DFT results

Q: What does r2SCAN+rVV10 give for a shorted capacitor of wurtzite Al0.86B0.14N (0001) between Ir(111) electrodes (8 cation planes thick, ordered alloy with zigzag chains of the rarer cation, fcc Ir strained to fit the film, abrupt single-domain model, planes counted from the interface that the polarization points away from) (remark: not checked against measurements)?
A: The Fermi-level density of states of cation layer 7 is 0.0044 per eV per cation and the Fermi-level density of states of cation layer 8 is 0.017 per eV per cation.